First-principles data

r2SCAN+SOC gives tetragonal YPd5Al4 [P4/mmm, no. 123] (uniaxially strained by +1.5% along [100], zero transverse strain) (remark: doubtful) a DOS within ~0.2 eV of E_F of 0.374 states/eV per atom.

r2SCAN+D3(BJ) gives rhombohedral LaAuSTe [R-3m, no. 166] a DOS within ~0.2 eV of E_F of 0.023 states/eV per atom.